DFT results

At the r²SCAN+U and HSE06 level, KNiPO4·H2O (Pmn2_1) shows a wavenumber of the most intense infrared band of 3543 cm^-1, an integrated molar absorption coefficient of the strongest IR band of 1061 km/mol, an IR intensity summed over all modes of 6266 km/mol and a maximum polar-mode LO frequency ωLO of 3570 cm^-1.

According to r²SCAN+U+rVV10 and HSE06, MnC2O4·2H2O (C2/c) has a wavenumber of the most intense infrared band of 3497 cm^-1, an integrated molar absorption coefficient of the strongest IR band of 2728 km/mol, an IR intensity summed over all modes of 10589 km/mol and a maximum polar-mode LO frequency ωLO of 3577 cm^-1.

According to r2SCAN meta-GGA, Ba2NdAlO5 (P21) has a wavenumber of the most intense infrared band of 222 cm^-1, an integrated molar absorption coefficient of the strongest IR band of 788 km/mol, an IR intensity summed over all modes of 6816 km/mol and a maximum polar-mode LO frequency ωLO of 797 cm^-1.

According to r2SCAN meta-GGA, Sr4BiO(PO4)3 (P2_1/m) has a wavenumber of the most intense infrared band of 954 cm^-1, an integrated molar absorption coefficient of the strongest IR band of 1975 km/mol, an IR intensity summed over all modes of 13680 km/mol and a maximum polar-mode LO frequency ωLO of 1130 cm^-1.

At the r2SCAN meta-GGA level, YCu2ScO4 (P-3m1) shows a wavenumber of the most intense infrared band of 348 cm^-1, an integrated molar absorption coefficient of the strongest IR band of 2109 km/mol, an IR intensity summed over all modes of 5337 km/mol and a maximum polar-mode LO frequency ωLO of 733 cm^-1.

According to r²SCAN+rVV10 and r²SCAN, tellurite (tellurium dioxide) has a wavenumber of the most intense infrared band of 363 cm^-1, an integrated molar absorption coefficient of the strongest IR band of 1172 km/mol, an IR intensity summed over all modes of 2527 km/mol and a maximum polar-mode LO frequency ωLO of 720 cm^-1.

According to r²SCAN+rVV10 and HSE06, BaGdCl5 (C2/c) has a wavenumber of the most intense infrared band of 123 cm^-1, an integrated molar absorption coefficient of the strongest IR band of 226 km/mol, an IR intensity summed over all modes of 1249 km/mol and a maximum polar-mode LO frequency ωLO of 288 cm^-1.

According to r²SCAN+rVV10 and r²SCAN, Sc2GeTe4 (C2/m) has a wavenumber of the most intense infrared band of 176 cm^-1, an integrated molar absorption coefficient of the strongest IR band of 1163 km/mol, an IR intensity summed over all modes of 4359 km/mol and a maximum polar-mode LO frequency ωLO of 259 cm^-1.

According to r2SCAN meta-GGA, MgIn2HfO6 (R3) has a wavenumber of the most intense infrared band of 395 cm^-1, an integrated molar absorption coefficient of the strongest IR band of 1610 km/mol, an IR intensity summed over all modes of 7802 km/mol and a maximum polar-mode LO frequency ωLO of 683 cm^-1.

At the r²SCAN and HSE06 level, BaAgPdF6 (P1) shows a wavenumber of the most intense infrared band of 511 cm^-1, an integrated molar absorption coefficient of the strongest IR band of 421 km/mol, an IR intensity summed over all modes of 1892 km/mol and a maximum polar-mode LO frequency ωLO of 573 cm^-1.

According to r2SCAN meta-GGA, Ag2W2O7 (P-1) has a wavenumber of the most intense infrared band of 722 cm^-1, an integrated molar absorption coefficient of the strongest IR band of 2050 km/mol, an IR intensity summed over all modes of 10281 km/mol and a maximum polar-mode LO frequency ωLO of 1003 cm^-1.

At the r2SCAN meta-GGA level, BaYSi4N7 (P6_3mc) shows a wavenumber of the most intense infrared band of 787 cm^-1, an integrated molar absorption coefficient of the strongest IR band of 3680 km/mol, an IR intensity summed over all modes of 16606 km/mol and a maximum polar-mode LO frequency ωLO of 1055 cm^-1.